First-principles data

Calculations on substitutional W on the Ru site at the Σ7(321)[-111] symmetric tilt grain boundary in CsCl-type RuAl (boundary loaded with 1.0 solute atoms per nm²) with r2SCAN (remark: not checked against measurements) yield a segregation energy relative to the equivalent site in bulk RuAl (negative if bound), most stable site of -0.56 eV.